Calculated properties

We ran LAK on r2SCAN geometries on an O atom (bonded to 2 In and 2 Zn; 3.78 Å from the defect) at an O vacancy (charge +2; the missing O was bonded to 1 In and 3 Zn; nearest metals Zn at 2.0 Å, Zn at 2.2 Å, Zn at 2.5 Å, In at 2.6 Å and Zn at 3.4 Å) in amorphous In-Zn-O with In:Zn = 1:1 (remark: such values missed their lab check; a learned potential made the glass) and found that its quadrupole coupling C_Q of ¹⁷O is -0.79 MHz. When the reaction Hf* + CH3CN(g) → Hf(CH3CN)* at a top Hf atom (originally bonded to 6 F) on HfF₄ (100) (in-plane supercell area: 1.52 nm2) is calculated with HSE06-D3(BJ)//r2SCAN+rVV10 (remark: not checked against measurements), the reaction energy of the ligand's uptake is -1.62 eV.